Computed values

## In<sub>4</sub>LuS<sub>8</sub>Sc (space group C2/m)
DFT (LDA) results
DOS near E<sub>F</sub> (about ±0.4 eV): 0.385 states/eV per atom

## MgPt2Ni (space group C2/m)
DFT-HSE06 results
DOS near E<sub>F</sub> (about ±0.4 eV): 0.245 states/eV per atom
spin polarization P close to the Fermi level: -18.01 %
largest on-site spin moment: 1.344 μ_B

## AlCaGaZn<sub>2</sub> (space group C2)
r2SCAN+D3(BJ)-ATM results
DOS near E<sub>F</sub> (about ±0.4 eV): 0.325 states/eV per atom

## Hf2Pb (space group I4/mcm)
DFT-r2SCAN results
DOS near E<sub>F</sub> (about ±0.4 eV): 0.406 states/eV per atom

## As<sub>2</sub>Zn (space group P-3m1)
DFT-r2SCAN results
remark: doubtful
DOS near E<sub>F</sub> (about ±0.4 eV): 0.381 states/eV per atom

## Re3MoSe2Te6 (space group P3m1)
SCAN results
DOS near E<sub>F</sub> (about ±0.4 eV): 0.479 states/eV per atom
spin polarization P close to the Fermi level: 31.80 %
largest on-site spin moment: 0.921 μ_B

## As<sub>2</sub>Ga<sub>6</sub>InN<sub>5</sub> (space group R3m)
TASK results
DOS near E<sub>F</sub> (about ±0.4 eV): 0.091 states/eV per atom

## Br<sub>2</sub>Ca<sub>4</sub>STe (space group P2/m)
PBEsol+D3(BJ) results
DOS near E<sub>F</sub> (about ±0.4 eV): 0.497 states/eV per atom